Calculated properties

Al2Na2K4AsP3 [Cm, monoclinic] by DFT (PBE) -> static permittivity 11.7
AuCu3-type ScIn3 [Pm-3m], neutral Sc vacancy, 32-atom cell by DFT (r2SCAN) -> density of states within about 0.4 eV of the Fermi level 0.419 states/eV per atom
ZrSe3 [P2_1/m, monoclinic], 2D sheet, 2 layers by r²SCAN+rVV10 -> electron affinity 4.95 eV
CuPt-ordered Ga2AsSb by DFT (PBEsol) -> lattice constant a 4.166 Å, lattice constant c 20.43 Å, density 5.452 g/cm³, mean distance to the nearest neighbour 2.503 Å, shortest distance between two atoms 2.450 Å